- clean (100) surface of silicon with p(2×2) ordering of buckled dimers, Cl atom (in Cl4Ta; bonded to Ta; one of 3 alike) of reacted TaCl5 (split into Cl4Ta (on Si) and Cl (on Si)), adsorbed at an areal density of 0.85/nm²: PBEsol ΔSCF on r²SCAN+rVV10 geometries (remark: its lab check passed, but had no case like this; other products may be lower; less sure, as electrons probably drifted into a level that the hole pulls down) E_B(Cl 2p3/2) (adsorbate-free surface E_vac = 0, calibrated to one experimental line) 204.04 eV